Simulation summary

DFT-LDA predicts that hexagonal close-packed zinc has a density of states N(E) averaged over approximately EF ± 0.2 eV of 0.183 states/eV per atom and an average Fermi velocity of 14.50 10⁵ m/s.
hybrid DFT (HSE06) predicts that YPdAl5 [P4/mmm] (-1% uniaxial strain along [100]) has a density of states N(E) averaged over approximately EF ± 0.2 eV of 0.267 states/eV per atom, a ΔE vs. the undeformed cell of 1.156 meV per atom and a σ_uniaxial (tensile > 0) of -2.024 GPa.
DFT-LDA gives Bi₄Hf₅ [I4/m] a density of states N(E) averaged over approximately EF ± 0.2 eV of 1.001 states/eV per atom.
DFT (PBEsol) predicts that ZrSc₂MgO [P4/mmm] has a density of states N(E) averaged over approximately EF ± 0.2 eV of 0.586 states/eV per atom.